V_O + 2 N (replacing 2 O beside the vacancy) near the a-InGaZnO₄/a-SiO₂ interface (model no. 2), 3.2 Å deep in a-InGaZnO₄, measured from interface 1 by r2SCAN (remark: one site in one model; a metastable level in HSE06; the glass itself may hold the carrier; involves a charge at which two N have bonded as N2 or its anion; a nearby site is lower; a lower state of another sort isn't counted; the defect moves or rebonds away from this site; includes a wider rearrangement of the stack; an unsure charge correction; the same calculation in HSE06 missed its lab check) -> E(+5/+4) − EV, with EV of amorphous InGaZnO₄ 1.31 eV